First-principles data

surface reaction BI(ads) → B(ads) + I(ads) on Mo(111); harmonic transition-state theory on RPBE//rev-vdW-DF2 (remark: no saddle, as the path falls straight to the products; a reactant or product has no intact minimum); log10 of the reverse rate coefficient in s⁻¹ per surface site at 300 °C, for unit coverages of the reacting species -34.6
the reaction CCHC* → CHC* + C* on Rh(211) precovered with 19.7 O per nm², 1.07 nm² cell; harmonic transition-state theory on rev-vdW-DF2 (remark: this method missed its lab check on clean surfaces' barriers; the surface itself rearranges; the layer rearranges into a higher form than its reference, and a lower one may exist; an adsorbed state may be short-lived; may include a further rebuilding of the surface); log10 of the reverse rate coefficient in s⁻¹ per surface site at 300 °C, for unit coverages of the reacting species -1.1
surface reaction HCOOH_ads → CHOH_ads + O_ads on Ru(0001) with 4.9 × 10¹⁴ cm⁻² of preadsorbed C2H5, 1.02 nm² cell; harmonic transition-state theory on RPBE//rev-vdW-DF2 (remark: the layer rearranges into a higher form than its reference, and a lower one may exist; an adsorbed state may be short-lived; the layer has a lower arrangement that the search missed; the barrier may be too high, as the path starts above the reactants' lowest state; the search may have missed a lower arrangement of the layer); log10 of the reverse rate coefficient in s⁻¹ per surface site at 300 °C, for unit coverages of the reacting species 0.6
RuH2(PF3)4* → RuH(PF3)4* + H* on Al/Ru-terminated RuAl(110); harmonic transition-state theory on RPBE//rev-vdW-DF2 (remark: an earlier saddle may be higher; further bonds break past the saddle); log10 of the reverse rate coefficient in s⁻¹ per surface site at 300 °C, for unit coverages of the reacting species 2.4; log10 of the reactive sticking coefficient at 300 °C -9.8
reaction Zr(CH3C(CH2)CH3)CpCl2* → ZrCpCl2* + CH3C(CH2)CH3* on Al-terminated D023-ZrAl3(110); harmonic transition-state theory on optB88-vdW//rev-vdW-DF2 (remark: the same calculation in rev-vdW-DF2 missed its lab check on barriers); log10 of the reverse rate coefficient in s⁻¹ per surface site at 300 °C, for unit coverages of the reacting species 2.2
reaction N2H4* → 2 NH2* on Ir(111) precovered with 1.9 hfac per nm², 1.61 nm² cell, hfac: hexafluoroacetylacetonate; harmonic transition-state theory on optB88-vdW//rev-vdW-DF2 (remark: the same calculation in rev-vdW-DF2 missed its lab check on clean surfaces' barriers; the layer rearranges into a higher form than its reference, and a lower one may exist; the barrier may be too low, as DFT didn't follow the whole path); log10 of the reverse rate coefficient in s⁻¹ per surface site at 300 °C, for unit coverages of the reacting species 4.0
SiBr3I* dissociation to SiBr2I* + Br* over Si-terminated HfSi(210) (lattice constants b < c < a); harmonic transition-state theory on rev-vdW-DF2 (remark: this method missed its lab check on barriers; a lower path, on which other bonds change too, may exist; the barrier may be too low, as DFT didn't follow the whole path; it probably has a faster way to split); log10 of the reverse rate coefficient in s⁻¹ per surface site at 300 °C, for unit coverages of the reacting species 1.7; log10 of the reactive sticking coefficient at 300 °C 0.0
the reaction SiH2Cl2* → SiHCl2* + H* on Si-terminated Mo3Si(110) precovered with 8.9 Cl per nm², 1.35 nm² cell; harmonic transition-state theory on RPBE//rev-vdW-DF2 (remark: the layer rearranges into a higher form than its reference, and a lower one may exist; the barrier may be too low, as DFT didn't follow the whole path); log10 of the reverse rate coefficient in s⁻¹ per surface site at 300 °C, for unit coverages of the reacting species 5.2
Co(CO)2* dissociation into Co(CO)* and CO* on Co(0001); harmonic transition-state theory on optB88-vdW//rev-vdW-DF2 (remark: the same calculation in rev-vdW-DF2 missed its lab check on barriers; a ligand is bound by another atom than usual); log10 of the reverse rate coefficient in s⁻¹ per surface site at 300 °C, for unit coverages of the reacting species 11.6
*MoO(OH)Cl2 → *MoO2Cl2 + *H on Mo5Si3(110) (Si-terminated); harmonic transition-state theory on optB88-vdW//rev-vdW-DF2 (remark: the same calculation in rev-vdW-DF2 missed its lab check on barriers); log10 of the reverse rate coefficient in s⁻¹ per surface site at 300 °C, for unit coverages of the reacting species 3.6
SiH3CH3* → SiH2CH3* + H* on a NiSi(111) slab (Ni/Si-terminated) with a preadsorbed Cp coverage of 1.9 nm⁻², 1.54 nm² cell; harmonic transition-state theory on RPBE//rev-vdW-DF2; log10 of the reverse rate coefficient in s⁻¹ per surface site at 300 °C, for unit coverages of the reacting species -0.3
surface reaction CH2C(CH)NH* → CH2C(CH)N* + H* over θ-CuAl2(101) (Al/Cu termination); harmonic transition-state theory on r2SCAN+rVV10//rev-vdW-DF2 (remark: the same calculation in rev-vdW-DF2 missed its lab check on barriers); log10 of the reverse rate coefficient in s⁻¹ per surface site at 300 °C, for unit coverages of the reacting species -0.9
the reaction Si2Cl6* → SiCl2SiCl3* + Cl* on Si-terminated ZrSi2(021) (axes c < a < b); harmonic transition-state theory on r2SCAN+rVV10//rev-vdW-DF2 (remark: the same calculation in rev-vdW-DF2 missed its lab check on barriers; DFT didn't follow the whole path); log10 of the reverse rate coefficient in s⁻¹ per surface site at 300 °C, for unit coverages of the reacting species -5.1; log10 of the reactive sticking coefficient at 300 °C -2.9
reaction Ti(N(CH3)2)3(NH3)(Cp)* → Ti(N(CH3)2)3(Cp)* + NH3* on N/Ti-terminated TiN(100); harmonic transition-state theory on r2SCAN+rVV10//rev-vdW-DF2 (remark: the same calculation in rev-vdW-DF2 missed its lab check on barriers; only an estimate, as no saddle converged); log10 of the reverse rate coefficient in s⁻¹ per surface site at 300 °C, for unit coverages of the reacting species 6.8
bond-breaking step Mo(CO)6* → Mo(CO)5* + CO* on the Mo/Si-terminated (110) slab of tetragonal MoSi2; harmonic transition-state theory on r2SCAN+rVV10//rev-vdW-DF2 (remark: the same calculation in rev-vdW-DF2 missed its lab check on barriers; a pose with a barely broken bond is lower; DFT didn't follow the whole path; the saddle is mainly another motion than the bond's breaking); log10 of the reverse rate coefficient in s⁻¹ per surface site at 300 °C, for unit coverages of the reacting species -13.1
reaction H2* + I* → HI* + H* on Al-terminated Al3Ti(110) precovered with 6.4 I per nm², 1.4 nm² cell; harmonic transition-state theory on optB88-vdW//rev-vdW-DF2 (remark: the same calculation in rev-vdW-DF2 missed its lab check on clean surfaces' barriers; the layer has a lower arrangement that the search missed; the surface itself rearranges; may be too fast, as any rise to the separated fragments isn't counted; a reactant or product has no intact minimum); log10 of the reverse rate coefficient in s⁻¹ per surface site at 300 °C, for unit coverages of the reacting species 6.0
reaction IrCp(CO)2* → Ir(cyclo[CCHCHCHCH])(CO)2* + H* on Al/Ir-terminated IrAl(110); harmonic transition-state theory on rev-vdW-DF2 (remark: this method missed its lab check on barriers; an adsorbate's ring lies on the surface, and has nearly left its metal); log10 of the reverse rate coefficient in s⁻¹ per surface site at 300 °C, for unit coverages of the reacting species 3.2
reaction Ni(EtCp)* → Ni* + (EtCp)* on Al-terminated Ni2Al3(10-11); harmonic transition-state theory on RPBE//rev-vdW-DF2 (remark: the surface itself rearranges; a lower minimum than the products' lies just after the saddle; DFT didn't follow the whole path); log10 of the reverse rate coefficient in s⁻¹ per surface site at 300 °C, for unit coverages of the reacting species 3.3
AlH(CH3)2* → Al(CH3)2* + H* on Ni-precovered Al/Ni-terminated NiAl(110) (22.4 Ni/nm²), 0.94 nm² cell; harmonic transition-state theory on optB88-vdW//rev-vdW-DF2 (remark: the same calculation in rev-vdW-DF2 missed its lab check on clean surfaces' barriers; an adsorbed state may be short-lived); log10 of the reverse rate coefficient in s⁻¹ per surface site at 300 °C, for unit coverages of the reacting species 9.6
elementary step Co(CH2CHCH2)(CO)2* → Co(CO)2* + CH2CHCH2* on CoAl(110) with mixed Al/Co termination; harmonic transition-state theory on r2SCAN+rVV10//rev-vdW-DF2 (remark: the same calculation in rev-vdW-DF2 missed its lab check on barriers; a ligand is bound by another atom than usual; the energy of spin polarization is rev-vdW-DF2's; no saddle was found on the path; the slab's lower magnetic state isn't used); log10 of the reverse rate coefficient in s⁻¹ per surface site at 300 °C, for unit coverages of the reacting species 5.1
WO(C6H6)* dissociation into WO* and C6H6* on W(110); harmonic transition-state theory on RPBE//rev-vdW-DF2; log10 of the reverse rate coefficient in s⁻¹ per surface site at 300 °C, for unit coverages of the reacting species 9.6
SiH3Cl* → SiH3* + Cl* over RuSi(110) in the CsCl structure type, Ru/Si-terminated, carrying 6.2 CO/nm², 0.97 nm² cell; harmonic transition-state theory on RPBE//rev-vdW-DF2 (remark: the surface itself rearranges); log10 of the reverse rate coefficient in s⁻¹ per surface site at 300 °C, for unit coverages of the reacting species 4.8
reaction TaHCp2* → TaH(Cp)* + (Cp)* on N-terminated ε-TaN(10-11); harmonic transition-state theory on RPBE//rev-vdW-DF2; log10 of the reverse rate coefficient in s⁻¹ per surface site at 300 °C, for unit coverages of the reacting species 1.1
reaction Mo((CH3)3CNH)((CH3)3CN)N* + H* → Mo((CH3)3CN)N* + (CH3)3CNH2* on Mo/N-terminated β-Mo2N(001); harmonic transition-state theory on r2SCAN+rVV10//rev-vdW-DF2 (remark: the same calculation in rev-vdW-DF2 missed its lab check on barriers; the program warned about an electronic state; the barrier may be far too high, as the path may not begin at the reactant's lowest pose; only an estimate, as no saddle converged); log10 of the reverse rate coefficient in s⁻¹ per surface site at 300 °C, for unit coverages of the reacting species 5.2
Si2H6* dissociation to SiH3SiH2* + H* over Si-precovered, Si-terminated TaSi2(10-12) (11.8 adatoms/nm²), 1.53 nm² cell; harmonic transition-state theory on RPBE//rev-vdW-DF2; log10 of the reverse rate coefficient in s⁻¹ per surface site at 300 °C, for unit coverages of the reacting species -4.4; log10 of the reactive sticking coefficient at 300 °C -11.8
dissociation of adsorbed SiH4 into adsorbed SiH3 and adsorbed H on Ni-terminated δ-Ni2Si(100), axes ordered b < a < c, at a CO precoverage of 5.7 nm⁻², 1.05 nm² cell; harmonic transition-state theory on r2SCAN+rVV10//rev-vdW-DF2 (remark: the same calculation in rev-vdW-DF2 missed its lab check on clean surfaces' barriers; the layer rearranges into a higher form than its reference, and a lower one may exist; no saddle was found on the path); log10 of the reverse rate coefficient in s⁻¹ per surface site at 300 °C, for unit coverages of the reacting species 12.7; log10(sr) at 300 °C, with sr the reactive sticking coefficient without blocking by the layer 0.0
reaction Hf(NH3)CpCl3* → Hf(NH3)CpCl2* + Cl* on Hf/N-terminated HfN(100); harmonic transition-state theory on r2SCAN+rVV10//rev-vdW-DF2 (remark: the same calculation in rev-vdW-DF2 missed its lab check on barriers); log10 of the reverse rate coefficient in s⁻¹ per surface site at 300 °C, for unit coverages of the reacting species 13.1
reaction CH* → C* + H* on Co/Si-terminated CoSi(100) precovered with 15.4 Si per nm², 1.17 nm² cell; harmonic transition-state theory on RPBE//rev-vdW-DF2 (remark: the surface itself rearranges; the layer rearranges into a higher form than its reference, and a lower one may exist); log10 of the reverse rate coefficient in s⁻¹ per surface site at 300 °C, for unit coverages of the reacting species 2.0
H elimination from adsorbed SiH4 to adsorbed SiH3 on Si-terminated PtSi(011) (lattice axes b < a < c) carrying 17.7 Pt/nm², 1.58 nm² cell; harmonic transition-state theory on RPBE//rev-vdW-DF2 (remark: a bond is so stretched that an adsorbate may be little more than its pieces; the saddle has no imaginary mode on a rigid slab); log10 of the reverse rate coefficient in s⁻¹ per surface site at 300 °C, for unit coverages of the reacting species -2.7
dissociation of adsorbed SiH3Cl into adsorbed SiH2Cl and H on the Si-terminated C54-TiSi2(111) surface precovered with 4.4 CH3CH(CH3)O/nm², 1.36 nm² cell; harmonic transition-state theory on optB88-vdW//rev-vdW-DF2 (remark: the same calculation in rev-vdW-DF2 missed its lab check on clean surfaces' barriers; the surface itself rearranges; the layer rearranges into a higher form than its reference, and a lower one may exist; the layer has a lower arrangement that the search missed; counts from the reactant's rearranged layer; the top may be too high, as its layer is in a higher form than the reactant's; the search may have missed a lower arrangement of the layer); log10 of the reverse rate coefficient in s⁻¹ per surface site at 300 °C, for unit coverages of the reacting species 11.1
SiH3CH3(a) → CH3(a) + SiH3(a) on Si-terminated NbSi2(10-12) with 7.8 adsorbed CH3O per nm², 1.53 nm² cell; harmonic transition-state theory on RPBE//rev-vdW-DF2 (remark: the surface itself rearranges; the layer rearranges into a higher form than its reference, and a lower one may exist; only an estimate, as no saddle converged); log10 of the reverse rate coefficient in s⁻¹ per surface site at 300 °C, for unit coverages of the reacting species -1.4; log10(sr) at 300 °C, with sr the reactive sticking coefficient without blocking by the layer -37.7
SiH3Cl* → SiH3* + Cl* elementary reaction on Si-terminated CoSi2 ((111) facet) with 3.4 ethylcyclopentadienyl groups per nm² preadsorbed, 1.49 nm² cell; harmonic transition-state theory on rev-vdW-DF2 (remark: this method missed its lab check on clean surfaces' barriers; the layer rearranges into a lower form than its reference; the surface itself rearranges; the layer has a lower arrangement that the search missed; no saddle, and the path may rise further); log10 of the reverse rate coefficient in s⁻¹ per surface site at 300 °C, for unit coverages of the reacting species -6.6